DFT results

At the PBEsol level, Ta₄RuCo in I422, #97 shows a second-order elastic constant C33 of 363.8 GPa, a second-order elastic constant C44 of 59.55 GPa, a VRH Poisson's ratio of 0.372, a polycrystalline longitudinal sound velocity of 4.621 km s⁻¹, a polycrystalline transverse sound velocity of 2.087 km s⁻¹ and a θD from the mean sound velocity of 278.4 K.